Formula, Space group, System, Theory, Remark, Result
NaNO3, P4332, (310) surface, r2SCAN+rVV10, -, E_surf 0.2 J m⁻²
Pd2Nb5Mo2N6, R3m, -, r2SCAN+rVV10, -, formation energy from the elements -1.0 eV per atom
perovskite YTiO3 (100), -, -, r2SCAN+U, with the H2O split, energy change upon H2O adsorption on a metal or metalloid ion -2.09 eV; cation-site adsorption energy of CO relative to that of H2O 1.02 eV
RhTi3V4S14, P3, (0001) surface, r2SCAN, "on the Rh side of (0001), next to Rh", "dissociation barrier of adsorbed H2 (r2SCAN) 0.32 eV; H2 dissociation TS energy (r2SCAN) -0.06 eV; E_ads(dissociated H2, adjacent fragments, r2SCAN) -0.33 eV"